First-principles data

Within r2SCAN meta-GGA, the point defect Ir_Mg in cubic MgZn7Se8 [F-43m] (an ordered alloy) is found to have a distance from the Ir atom to its nearest neighbour, Se (charge +2) of 2.39 Å, a displacement of the Ir atom from the lattice site (charge +2) of 0.05 Å, a distance from the Ir atom to its nearest neighbour, Se (charge 0) of 2.47 Å, a displacement of the Ir atom from the lattice site (charge 0) of 0.01 Å, a distance from the Ir atom to its nearest neighbour, Se (charge -1) of 2.43 Å and a displacement of the Ir atom from the lattice site (charge -1) of 0.30 Å.